Ta3Al2N (space group P4132) by r2SCAN meta-GGA => nearest neighbours (Ta–N) 2.19 Å, nearest neighbours (Al–Al) 2.59 Å
Ca$_3$FeN$_3$ (space group Cmcm, orthorhombic) by HSE06 hybrid DFT => calculated band gap 1.55 eV
SnSiP (space group Cmcm, orthorhombic) by r2SCAN+rVV10 => mean Bader charge (Sn) 0.39 e, mean Bader charge (Si) 1.05 e, mean Bader charge (P) -1.44 e
C20H12ClO2PS (space group P-1) by r2SCAN+rVV10 => electrons per atom (filled shells, O 2p) 4.5, band centre from the valence band top (filled shells, O 2p) -5.49 eV, electrons per atom (filled shells, S 3p) 3.9, band centre from the valence band top (filled shells, S 3p) -3.47 eV, electrons per atom (filled shells, Cl 3p) 5.3, band centre from the valence band top (filled shells, Cl 3p) -2.90 eV
Gd$_4$Te$_3$Se$_4$ (space group C2/m, monoclinic) by HSE06 hybrid DFT => calculated least direct gap 2.22 eV, calculated band gap with spin-orbit coupling 2.04 eV
HfPd$_3$Au$_2$ (space group Cmmm, orthorhombic) by r2SCAN meta-GGA => resistivity times mean free path along worst axis 30.7 ×10⁻¹⁶ Ω m²
Pa$_4$OsRh$_3$ (space group Pmm2, orthorhombic) by r2SCAN meta-GGA => nearest neighbours (Pa–Os) 2.78 Å, nearest neighbours (Pa–Rh) 2.78 Å
La$_2$Rh$_3$Au (space group R$\bar{3}$m, rhombohedral) by r2SCAN meta-GGA => volume 19.4 Å³ per atom
KIrSi (space group P4/nmm, tetragonal) by HSE06 hybrid DFT => calculated band gap 0.00 eV
Li$_2$SrVCl$_6$ (space group R3, rhombohedral) by r2SCAN+U => electron density of states mass 11 m_e, effective density of conduction states at 300 K 9.5e+20 per cm³, distance to the next conduction band of its spin 0.00 eV, distance to the conduction bottom of the other spin 0.87 eV, hole mass 16 m_e, hole density of states mass 15 m_e
CaRhIrP2 (space group P3221) by r2SCAN meta-GGA => nearest neighbours (Ir–P) 2.24 Å, nearest neighbours (Rh–P) 2.33 Å, nearest neighbours (Ca–P) 3.00 Å
GaPSe$_2$S$_2$ (space group P222, orthorhombic) by r2SCAN+rVV10 shifted to the HSE06 gap => refractive index at 589 nm (along a) 2.43, refractive index at 589 nm (along b) 2.46, refractive index at 589 nm (along c) 2.29